DFT results

Crystal, Space group, Case, Theory, Remark, Result
low-density amorphous InGaZnO4 (5.53 g/cm³), -, "H atom (of a hydroxyl; nearest O at 0.984 and 1.82 Å; its O has Ga at 1.87 Å (which has 3 O), In at 2.18 Å (5 O)) at an O vacancy holding two H (charge +2; as one H on metal and a hydroxyl; the missing O was bonded to 3 In and 1 Ga; nearest metals Ga at 1.9 Å, In at 2.3 Å, In at 2.4 Å, In at 2.6 Å and In at 3.5 Å)", HSE06 on r2SCAN geometries, "such values missed their lab check, which had only other elements; a learned potential made the glass; includes a lasting rearrangement of the glass", ²H quadrupole coupling constant C_Q 0.238 MHz; quadrupolar asymmetry parameter η_Q 0.10
Ag3Sn, #59, "[100](010) slip, cut between planes with d = 2.40 Å, axes chosen so that a > c > b", RPBE on r2SCAN geometries, not checked against measurements, unstable SFE with out-of-plane relaxation only 310 mJ/m²
Cu2O, #224, "Zn_Cu, charge +1, atom: Cu with 2 O at 1.83 Å, 2.9 Å from the defect", r2SCAN, -, ground-state partial charge on copper from Bader analysis 0.55 e; defect-induced change in the Bader charge on copper 0.00 e
gas-phase dissociative electron attachment e⁻ + Ni(NMe2) → Ni + NMe2⁻, -, -, PBE0-D3(BJ)//ωB97X-D3(BJ), not checked against measurements; the double hybrid and the other functionals disagree, thermodynamic energy threshold E_thr at 0 K 1.68 eV
ZrO2, #29, Ar_i, HSE06, the carriers may be the host's own; a lower state may be missing; a charge may not be stable; a further charge may be stable; this method missed its lab check, highest thermodynamically stable charge state 4 e
methylated amorphous SiO2 with 2.8 Si-CH3/nm² and 1.4 OH/nm² (model of SiOCH), -, "pentakis(dimethylamido)tantalum adsorbed on a full inhibitor layer of (dimethylamino)trimethylsilane (bound by SiMe3(NMe2) + H* → SiC3H9* + C2H7N; 0.7 per nm²), 1.45 nm² periodic slab, gas held at 10 Pa", transition-state theory on optB88-vdW//r2SCAN+rVV10, not checked against measurements; one patch of a glass that a learned potential made; the slab may have a lower form; with estimated vibrations, "log10 of the equilibrium fractional coverage by the intact molecule at 250 °C, ignoring reactions -5.9"
gas-phase ligand exchange Ru(CH3)Cp(CO)2 + AlH3 → RuH(CH3)(CO)2 + AlH2Cp, -, -, ωB97X-D3(BJ), -, "reacting Ru-C bond length in reactant 1 2.25 Å; Ru-C Mayer BO (reacting bond, reactant 1) 1.84; Hirshfeld charge of Ru in the first reactant 0.33 e; bond distance d(Al–H) (reactant 2, reacting bond) 1.59 Å; MBO of the reacting Al–H bond in reactant 2 0.95; Hirshfeld atomic charge q(Al) in the second reactant 0.49 e"
Ti2Ni2In, #136, r²SCAN geometry, PBEsol + Boltzmann transport with a constant mean free path, the same calculation in r2SCAN missed its lab check; so anisotropic that a polycrystal's value can lie far from the mean, "normal Hall coefficient at 295 K (low field along a, negative for n-type conduction) 4.17 ×10⁻¹⁰ m³/C; low-field ordinary R_H (295 K, H ∥ c) 7.07 ×10⁻¹⁰ m³/C; 295 K ordinary Hall coeff. (low field, avg. over directions, − for electrons, + for holes) 5.14 ×10⁻¹⁰ m³/C"
180° domain wall on (010) in polar orthorhombic (Pca21) Hf0.5Zr0.5O2, -, "with the tetragonal pattern reversed and the polar layers in register, which is locally Pbca, cations ordered in planes that alternate along a", r2SCAN, not checked against measurements, "domain-wall energy -19.1 mJ/m²; barrier per unit wall area for the whole wall to advance one step, oxygen through the cation plane 214.8 mJ/m²; polarization step across the DW, with oxygen crossing the cation plane 137.1 μC cm⁻²"
"one Mo adatom on unsupported graphene with one missing C atom, under 4% biaxial tension", -, at the first-order saddle point of the penetration path, r2SCAN+rVV10, -, out-of-plane distance from the center plane of the sheet 0.00 Å; Q_B(Mo) 1.23 e; site-projected moment of Mo (Hirshfeld scheme) 1.82 μB; total magnetic moment 2 μB; nearest-neighbour Mo–C distance 1.85 Å; distortion energy of the sheet 1.09 eV
single Ti atom on freestanding graphene with a divacancy whose 4 edge carbons each bind a single H, -, -, r2SCAN+rVV10, this method missed its lab check, "depth of the deepest binding site below the free-atom energy (positive if bound) 2.44 eV; E_TS (through-sheet penetration, free atom = 0) -1.99 eV; relative energy of the deepest site (zero: Ti atom in its bulk) 2.43 eV; energy relative to bulk Ti at the transition state for passing through 2.89 eV; relative energy of the deepest site (zero: adatom on pristine sheet) -0.94 eV; energy at the top of the pass-through path measured from the adatom state on the pristine monolayer -0.49 eV"
bare W(110), -, "reaction Mo(CO)6 → Mo(CO)5* + CO* at a full inhibitor layer of hexafluoroacetylacetone (enol) (bound by Hhfac → C5HO2F6* + ½ H2; 2.0 per nm²), 1.48 nm² cell, gas at 10 Pa", transition-state theory on r2SCAN+rVV10, "not checked against measurements; from a constrained structure, not a true saddle; the inhibitors move aside, over an unknown barrier; the product can fall back, so it assumes a further step that takes 1 s; the top may be a constrained point on the way into the layer; with estimated vibrations", "log10 of the site-normalized net reaction rate in s⁻¹ at 150 °C, with competing channels neglected 1.2; log10 of the site-normalized net reaction rate in s⁻¹ at 250 °C, with competing channels neglected -1.7; log10 of the site-normalized net reaction rate in s⁻¹ at 350 °C, with competing channels neglected -3.9"
monoclinic HfO2, #14, "(H_i–N_O) defect complex, charge -1, spin 1/2, on the O site with 3 Hf at a mean 2.08 Å, about C1 symmetry, nucleus: N with 1 H at 1.03 Å and 3 Hf at 2.10 to 2.17 Å, part of the defect, 2.15 Å from the atom with the most spin", r2SCAN on HSE06 geometries, this charge is never the stable one; in a test radical the isotropic part was over 25% off the all-electron value, isotropic ¹⁴N hfcc 0.29 MHz; b(¹⁴N) in A∥ = a + 2b -0.12 MHz
"TiN (100), bare", -, "tricarbonyl(1,3-cyclohexadiene)ruthenium adsorbed on a full inhibitor layer of butylphosphonic acid (bound by BuPO3H2 → PC4H10O3* + ½ H2; 5.6 per nm²), 1.78 nm² periodic slab, gas held at 10 Pa", transition-state theory on optB88-vdW//r2SCAN+rVV10, not checked against measurements; its electronic state is in doubt; with estimated vibrations, "log10 of the equilibrium fractional coverage by the intact molecule at 250 °C, ignoring reactions -10.3"
OH_S in free-standing monolayer 1T-HfS2, -, -, r2SCAN+rVV10, "a shallow level, mostly set by the cell's size; depends on the cell's size; such values missed their lab check", (+1/0) thermodynamic transition level above the valence band edge 1.41 eV; (+1/0) thermodynamic transition level below the conduction band edge 0.22 eV; absolute (+1/0) transition level (vacuum level = 0) -5.30 eV
Si DB backed by three C atoms near the 4H-SiC(11-20)/SiO2 interface, -, "0.8 Å into the 4H-SiC from interface 2, total charge +1, reaction: Si-H + H on an anion → bare Si + H2", HSE06 + transition-state theory with a kT/h prefactor, one path at one site in one model; the H2 is bound to the site; this method missed its lab check, "decadic logarithm of the forward rate constant in 1/s, corrected for zero-point energy, at 125 °C 1.5; decadic logarithm of the forward rate constant in 1/s, corrected for zero-point energy, at 400 °C 6.4"
an isolated pair of neutral Br and Te atoms, -, "lowest electronic state found, head-on collision, by centre-of-mass energy", scalar-relativistic Hartree-Fock, not checked against measurements, closest-approach distance at 1 eV 2.071 Å; closest-approach distance at 3 eV 1.956 Å; closest-approach distance at 10 eV 1.753 Å; closest-approach distance at 30 eV 1.510 Å; closest-approach distance at 100 eV 1.203 Å; closest-approach distance at 300 eV 0.933 Å
self-trapped holes (a peroxide at charge +2) in amorphous In-Ga-Zn oxide (In:Ga:Zn = 3:1:1), -, "on atoms within a few Å of an O site at the top of the valence band, originally bonded to Zn at 1.98 Å, Ga at 2.01 Å, In at 2.14 Å, In at 2.27 Å, Fermi level at the conduction band minimum, against the perfect film", HSE06, "a learned potential made the glass; not checked against measurements, and a related check on crystals missed; one site in one model", energy of formation for charge state +2 2.53 eV
p(2×2) asymmetric-dimer phase of bare Si(100), -, "band of the symmetric C-H stretch of CH3 bonded to N (2 modes per cell) at the reacting site after the step SiMe3(NMe2) → SiMe3* + NMe2*, cell covering 1.2 square nanometres", PBEsol, the product may have lower forms, harmonic band position averaged over modes with intensities as weights 2848 cm-1
AlH(CH3)2* + ScI3* → AlH(CH3)2I* + ScI2* on Al3Sc(111) (Al/Sc termination), -, -, RPBE//rev-vdW-DF2, this method puts whole depositions too far uphill, reaction energy with each species adsorbed separately 0.82 eV
Ti2AlC, #194, "neutral V_Ti, reconstructed geometry, one Al leaves its site to form an antisite Al_Ti, μ_Ti = μ(pure Ti)", RPBE on rescaled r2SCAN geometries, not checked against measurements, ΔE_f 4.20 eV
gas-phase dissociation TaCl5(PMe3) → TaCl5 + PMe3, -, -, ωB97M-V//ωB97X-D3(BJ), not checked against measurements, ΔE_diss(0 K) 1.42 eV
a-Al2O3 with an OH site density of 7.2 sites/nm², -, "reaction O-H* + MoCl5 → O-MoCl4* + HCl at a full inhibitor layer of aniline (bound by aniline + OH* → C6H6N* + H2O; 4.5 per nm²), less one molecule per cell,, cell footprint 1.11 nm²", r2SCAN+rVV10, "not checked against measurements; a surface atom is drawn up, over an unknown barrier; one patch of a glass that a learned potential made; the slab has a lower form", "reaction energy before product desorption, relative to the separated reactants 0.75 eV; overall reaction energy, separated reactants to separated products 0.59 eV"
c-BN, -, "Hf_B, [defect] = 1×10²⁰ cm⁻³, q = +1, ignoring scattering from mobile carriers", HSE06 (partly with r2SCAN force constants) + T-matrix and Boltzmann transport, "the same calculation in r2SCAN missed its lab check on dopants that give free carriers; from a small supercell, whose images affect the defect strongly", lattice thermal conductivity at 300 K with defect scattering from the mass difference only 334 W/m-K
amorphous indium gallium zinc oxide with an atomic ratio of In:Ga:Zn = 4:1:1, -, "Zn atom (bonded to 4 O; 3.62 Å from the defect) at an O vacancy (charge 0; the missing O was bonded to 2 In and 2 Ga; nearest metals Ga at 1.5 Å, Ga at 1.7 Å, In at 2.3 Å, In at 2.4 Å and Ga at 3.4 Å)", r2SCAN, not checked against measurements; a learned potential made the glass; the structure isn't a minimum in HSE06; with the core hole its sign may differ, "initial-state ΔBE(Zn 1s) vs. the Zn mean in the defect-free film 0.44 eV; initial-state contribution to the Zn 1s binding energy shift, referenced to the same atom with no defect present 0.04 eV"
"thermal ALD of RuSi on Ru/Si-terminated CsCl-type RuSi(110) from Ru(C6H6)(chd), then Si3H8", -, "doses: 10 Pa for 2 s then 100 Pa for 10 s, with 5 s purges, chd: 1,3-cyclohexadiene", a mean-field microkinetic model on optB88-vdW//rev-vdW-DF2 (worse than guessing on published processes), "this model missed its lab check; growth from the precursor alone may be false; the model has no sink for the precursor's carbon, so any that stays limits growth; no growth of RuSi, with solid SiC favoured; that may be false, as this functional puts deposition too far uphill", net growth per cycle of ruthenium at a deposition temperature of 100 °C 0.00 atoms/nm²; net growth per cycle of silicon at a deposition temperature of 100 °C 0.00 atoms/nm²; net growth per cycle of ruthenium at a deposition temperature of 200 °C 0.00 atoms/nm²; net growth per cycle of silicon at a deposition temperature of 200 °C 0.00 atoms/nm²
gas-phase dissociative electron attachment e⁻ + AuMe(CO) → Au(CO)⁻ + CH3, -, -, PBE0-D3(BJ)//ωB97X-D3(BJ), not checked against measurements, thermodynamic energy threshold E_thr at 0 K 1.88 eV
reaction of the SiO2 model cluster Si(OH)3-OSiH3 with OH⁻ and N(CH3)4⁺ in water that breaks the Si–O bond, -, "associative reaction path, 1 M etchant as a preformed complex, 3 added explicit waters", ωB97M-V/SMD//B3LYP-D4, this method missed its lab check, "ΔG(separated reactants → reactant complex) at 25 °C -22.7 kJ mol⁻¹; free energy of the Si–O bond-forming transition state TS1 relative to the isolated reactants at 25 °C 29.8 kJ mol⁻¹; free energy of the adduct intermediate relative to the isolated reactants at 25 °C 2.0 kJ mol⁻¹; Gibbs energy at 25 °C of the second transition state, where the silicon–oxygen bond breaks, referenced to infinitely separated reactants 20.3 kJ mol⁻¹; G_rel of the product complex (25 °C, reference: infinitely separated reactants) -23.5 kJ mol⁻¹"
clean MgO(100) slab, -, "surface Mg atom (bonded to 5 O, and to O of the adsorbate; 0.2 Å above the adsorbate-free surface's top heavy atom; one of 2 alike) beside intact adsorbed HCOOH, surface coverage 0.71 nm⁻²", HSE06 ΔSCF on r2SCAN+rVV10 geometries, "its calibration, in a metal, may not carry over; at best metastable, as a reacted form is lower", "Mg 2p3/2 core ionization energy (relative to the vacuum level of the surface with no adsorbate, calibrated using one experimental peak) 53.67 eV"
single gas-phase pair of neutral Fe and Nb atoms, -, "lowest electronic state found, head-on collision, vs. center-of-mass energy", scalar-relativistic Hartree-Fock, not checked against measurements, closest-approach distance at 10 eV 1.567 Å; closest-approach distance at 30 eV 1.265 Å; closest-approach distance at 100 eV 1.003 Å; closest-approach distance at 300 eV 0.797 Å; closest-approach distance at 1000 eV 0.595 Å; closest-approach distance at 3000 eV 0.4135 Å
gaseous AsCl(NEt2), -, name: chloro(diethylamido)arsenic, ωB97M-V//ωB97X-D3(BJ), not checked against measurements, adiabatic electron affinity EA_ad 1.43 eV
polar orthorhombic (Pca21) HfO2 with Lu on 6.25% of the cation sites and Nb on 6.25% of the cation sites, -, "stress-free, one quasi-random Hf28Lu2Nb2O64 cell, uniform polarization reversal with oxygen crossing the cation planes, through Pbcm", HSE06 on r2SCAN+rVV10 geometries, -, calculated VBM–CBM gap (at the transition state) 4.72 eV